With r2SCAN+rVV10, we obtain for Si3Ge3N8 in No. 9 (+3.6% shear strain between [001] and [010]) (remark: doubtful) a hole mass (harmonic mean over directions) of 1.491 m_e. Calculations on MgRuPBi in No. 160 with DFT-PBE yield an energy of formation of -0.06 eV/atom. With DFT (LDA), we obtain for WV3SeTe7 in Pm a theoretical band gap of 0.00 eV. With DFT-PBEsol, we obtain for Ta4MoC5 in No. 166 a density of states within about 0.2 eV of the Fermi level of 0.359 states/eV per atom.